DFT results

formula & symmetry & functional & remark & net spin moment [μ_B/atom] \\
\hline
W2N3 & P-4m2 & r²SCAN & - & 0.0 \\
B-type praseodymium(III) oxide & - & r²SCAN & 4f moments left out & 0.0 \\
Tl$_{6}$AsCl$_{3}$ & R-3c & r2SCAN+rVV10 & - & 0.0 \\
PbMn$_{3}$O$_{6}$ & R3 & r²SCAN & - & 0.5 \\
ordered CsIn$_{0.5}$Al$_{0.5}$H$_{3}$ & Fm-3m & r²SCAN & - & 0.0 \\
K2Te & Fm-3m & PBE & - & 0.0 \\
ordered Ba$_{0.5}$Sr$_{0.5}$S$_{2}$ & P4/nbm & r²SCAN & - & 0.0 \\
BiTeBr (bismuth tellurobromide) & P6$_{3}$mc & r2SCAN+D4 & - & 0.0 \\
BeSiO$_{3}$ & P4$_{2}$/ncm & HSE06 & - & 0.0 \\
AgVWO$_{6}$ & Cm & r²SCAN & - & 0.0 \\
K$_{3}$LaSb$_{2}$ & Ibam & r2SCAN+rVV10 & - & 0.0 \\
BaHfCl$_{6}$ & F-43m & r2SCAN+rVV10 & - & 0.0 \\
MoS$_3$SeV & P3m1, no. 156 & r2SCAN+rVV10 & the magnetic order is undecided & 0.2 \\
ScIr$_{3}$ & P4/mmm & r²SCAN & - & 0.0 \\
Rb$_{3}$InP$_{2}$ & Ibam & r²SCAN & - & 0.0 \\
KPdCrF$_{6}$ & Cc & r2SCAN+U & - & 0.0 \\
TiNb$_{4}$ & I4/m & r²SCAN & - & 0.2 \\
CeNb$_{6}$Ru$_{3}$ & C2/m & r²SCAN & - & 0.0 \\
Pt$_{3}$Al$_{2}$ & C2/m & PBE & - & 0.0 \\
CaIrSn3 & I4mm & PBE & - & 0.0 \\
AgLaOTe & P4/nmm & r2SCAN+rVV10 & - & 0.0 \\
Eu$_{2}$HF$_{3}$ & P2$_{1}$/m & r²SCAN & the magnetic order is undecided & 2.3 \\
VWOs & Pnma & r²SCAN & - & 0.0 \\
Li$_{3}$MnCl$_{5}$ & P2/m & r2SCAN+U & the magnetic order is undecided & 0.6 \\